Calculated properties

Crystal & System & Method & Remark & Result \\
\hline
clean RuAl(110) slab & surface Ru atom (bonded to 6 Al and 4 Ru, and to O of the adsorbate; level with the adsorbate-free surface's top heavy atom) beside reacted Si(OEt)4 (split into C6H15O3Si (on Al and Ru) and C2H5O (on Al and Ru)), surface coverage 1.00 nm⁻² & RPBE ΔSCF on r2SCAN+rVV10 geometries & its lab check passed, but had no case like this; its calibration, in a metal, may not carry over; other products may be lower & Ru 3d5/2 BE (vs. E$_{F}$, one-point calibration to experiment) 278.78 eV \\
α-cristobalite SiO$_{2}$(101) surface with a single-silanol density of 4.9 nm⁻² & reaction O-Hf(NEtMe)3* + O → O-HfO(NEtMe)2* + NEtMe (ligand's substitution by a radical; following O-H* + Hf(NEtMe)4 → O-Hf(NEtMe)3* + HNEtMe; the grafted Hf is bonded to one O and one OH of the surface), 1.63 nm² simulation cell & HSE06-D3(BJ)//r2SCAN+rVV10 & not checked against measurements & reaction energy with both reactants and products at infinite separation -2.12 eV; reaction energy at the most stable site found, from separated reactants to separated products -2.16 eV \\
clean C54-TiSi$_{2}$(001) surface & reaction [C4H9S]* + Hf(NMe2)4 → NMe2* + [C4H9S]Hf(NMe2)3 (Hf(NMe2)4 = tetrakis(dimethylamido)hafnium) at a full inhibitor layer of butanethiol (bound by BuSH → C4H9S* + H*; 5.1 per nm²), 1.57 nm² periodic slab model & rev-vdW-DF2//r2SCAN+rVV10 & not checked against measurements; from a constrained structure, not a true saddle; the slab has a lower form & apparent barrier (transition state vs. separated reactants) 4.26 eV; energy barrier with respect to the adsorbed state 4.73 eV \\
a C dangling bond (backed by three Si) with added H near the interface of SiO2 on the polar faces of 4H-SiC (model 3) & 0.9 Å into the 4H-SiC from interface 2, the C face, (000-1), of 4H-SiC against SiO2 & DFT-HSE06 & one site in one model; a lower structure may be missing; this method missed its lab check & binding energy with respect to atomic H (positive = exothermic binding), q = 0 → 0 4.37 eV; hydrogen binding energy referenced to the isolated atom (ε$_{F}$ = E$_{VBM}$ of 4H-SiC, positive if favorable) 4.37 eV; H binding energy relative to the gas-phase atom (positive when bound, E$_{F}$ midway between the VBM and CBM of 4H-SiC) 4.37 eV; H binding energy E$_{b}$ (free-atom reference, positive if bound, E$_{F}$ at the 4H-SiC CBM) 3.03 eV \\
gas-phase dissociative ionization e⁻ + GaBr3(OMe2) → GaBr2(OMe2)⁺ + Br + 2 e⁻ & - & ωB97M-V//ωB97X-D3(BJ) & not checked against measurements & thermodynamic threshold energy at 0 K 10.15 eV \\
further H atom added to Rh(111) with an existing H coverage of 6.0 atoms nm⁻² & periodic surface cell of 1.01 square nanometres & rev-vdW-DF2 & - & nearest-neighbour H_ads–Rh_surf distance 1.81 Å \\
wurtzite AlN co-doped with Mg (25% of cation sites) and Ta (12.5% of cation sites) & (0001) epitaxial film, biaxial strain of -2%, alloy modelled by one Al$_{30}$Mg$_{12}$Ta$_{6}$N$_{48}$ SQS, spatially uniform P reversal passing through hexagonal BN-like layers & r2SCAN+rVV10 & - & anion switching displacement relative to the cations (mean) 1.247 Å; effective charge per anion over the polarisation reversal path -2.95 e \\
amorphous InGaZnO4 (cooled at 3 K/ps) & Ga atom (bonded to 4 O; 3.50 Å from the defect) at an O vacancy (charge +2; the missing O was bonded to 2 In, 1 Ga and 1 Zn; nearest metals In at 2.4 Å, In at 2.5 Å, Zn at 2.5 Å, Ga at 2.9 Å and Ga at 3.4 Å) & HSE06 on r2SCAN geometries & such values missed their lab check; a learned potential made the glass & ⁷¹Ga NMR quadrupolar coupling parameter C_Q 17.4 MHz \\